First-principles data

formula	system	theory	r(Mo-H) (center to ligand) [Å]	Mo–F interatomic distance [Å]	min ∠F-Mo-H [°]	maximum F-Mo-H angle [°]	∠H–Mo–H [°]
gaseous MoH2F	name: fluorodihydridomolybdenum	ωB97X-D3(BJ)	1.701	1.855	115	116	107